GaAlNAs [#156], (11-20) slab, 5.4 Å film
functional: PBE+D3(BJ)
EA: 4.63 eV

ZrGeO4 [#88], (001) slab, 10.5 Å film
functional: DFT (PBEsol)
computed direct band gap: 3.904 eV

AlWMo [#107], (100) slab, 8.1 Å film
functional: LDA+SOC
electron work function: 4.33 eV

Cs2PtI6 [#225], neutral V(Cs), 36-atom cell
functional: r2SCAN meta-GGA
remark: doubtful
total magnetization of the cell: 0.992 μB

TiSiO4 [Cmmm], (100) surface, 9.4 Å film
functional: DFT-LDA
specific surface energy: 1.22 J/m2

ZrHfN2 [#187]
functional: TPSS
average DOS within approximately ±0.4 eV of the Fermi level: 0.259 states/eV per atom

half-Heusler ScAuSn [F-43m], (110) surface, 4.5 Å film
functional: DFT (PBE)
computed E_gap: 0.34 eV

In3AlGa2P3As3 [Cm], (010) surface, 12.2 Å film
functional: PBEsol+D3
ionization potential: 4.97 eV

SrCl2, slab model of the (010) surface, about 13 Å thick, with Br for the outermost Cl
functional: HSE06 hybrid DFT
computed direct band gap: 5.870 eV

RuNiSi2 [P21]
functional: DFT (PBE)
remark: doubtful: it includes the strain energy of another functional's geometry
enthalpy of formation: -0.59 eV atom⁻¹

BeZnS2 [R3m], (11-20) surface, 3.6 Å film
functional: DFT (PBEsol)
mean nearest-neighbor separation: 2.066 Å
extent of the slab's atomic coordinates along the surface normal: 2.322 Å
minimum distance between any two atoms: 2.001 Å

ErRuNiSi2 [#119], (100) slab, 4.0 Å film
functional: DFT (PBE)
mean nearest-neighbor separation: 2.411 Å
extent of the slab's atomic coordinates along the surface normal: 2.688 Å
minimum distance between any two atoms: 2.257 Å

InGaSb2 [P1], Zn substituting for In (site 1 of 3), 1 in 6
functional: DFT (PBEsol)
substitutional energy: 0.27 eV

zinc blende SiGe, (110) slab, 9.8 Å film, hydrogen-capped
functional: DFT-LDA
ionization potential: 4.31 eV

Al3GaN3As [#38]
functional: PET-OMat-S (machine-learned potential)
volume: 13.4 Å³/atom

HfZrTiSe6 [R3]
functional: PBE+D3(BJ)
a-axis length: 6.324 Å
length of lattice vector c: 17.95 Å
density: 6.342 g/cm³
mean nearest-neighbor separation: 2.597 Å
avg. interlayer spacing: 5.984 Å

LaYTaNbO8 [C2]
functional: DFT-LDA
enthalpy of formation: -3.59 eV atom⁻¹

ZrSSe [#187], Cl(Se), 1 in 8
functional: PBE+D3(BJ)
average DOS within approximately ±0.4 eV of the Fermi level: 0.334 states/eV per atom

CsO3Cl [#31], (100) slab, 9.8 Å film
functional: DFT (PBE)
computed E_gap: 5.14 eV

CdZnS2 [#160]
functional: PBE+D3(BJ)
computed E_gap: 1.38 eV

AlGa2PAs2 [P1]
functional: DFT (PBEsol)
m_e*: 0.10 m₀

Si9Ge3N16 [#1]
functional: DFT-LDA
enthalpy of formation: -1.16 eV atom⁻¹

In2Sb2S3Te3 [#8]
functional: PET-OMat-S+D3(BJ) (machine-learned potential)
lowest q = 0 optical phonon frequency ν_opt (minus sign if imaginary): 40.33 cm-1

BiSbS3, Sn substituting for Bi in a sheet, 1 in 4
functional: LAK
remark: doubtful
total magnetization of the cell: 1 μB

Nb3Mo3Al2 [#25]
functional: DFT (PBEsol)
VRH shear modulus G: 94.06 GPa
E_VRH: 244.7 GPa
Voigt-Reuss-Hill Poisson ratio ν_VRH: 0.300

Ga3AlN4 [Cm]
functional: HSE06 hybrid DFT
computed widest gap in the density of states around E_F: 3.736 eV
computed energy separation between the highest filled and lowest empty states: 3.736 eV
expt.: Al0.25Ga0.75N (alloy): optical gap 4.2 eV (film, nanostructure, 10 K, approximate absorption edge, waveguide layer in GaN quantum dot heterostructure, photoluminescence excitation)

GaAlSb2 [#156], (11-20) slab, 8.8 Å film
functional: r2SCAN meta-GGA
computed direct band gap: 1.577 eV

InAl2As3 [#44], (010) slab, 12.4 Å film
functional: RPBE+D3
ionization potential: 4.93 eV

FeCoNi [#44], (010) slab, 8.7 Å film
functional: DFT-LDA
average DOS within approximately ±0.2 eV of the Fermi level: 1.421 states/eV per atom
spin polarization around the Fermi energy: -36.89 %
highest spin moment of any atom: 2.611 μB

face-centered cubic Pt, Pd(Pt), 1 in 27
functional: DFT (PBE)
remark: doubtful
average DOS within approximately ±0.4 eV of the Fermi level: 1.544 states/eV per atom

face-centered cubic Pd, (110) slab, 6.8 Å film
functional: PET-MAD-S 1.6 (machine-learned potential)
specific surface energy: 1.85 J/m2
expt.: Pd (fcc, Fm-3m): mean surface energy 2.1 J/m²

InGaPAs [P3m1], (11-20) surface, 6.2 Å film
functional: PBE+D3
remark: doubtful: it includes the strain energy of another functional's geometry
specific surface energy: 0.71 J/m2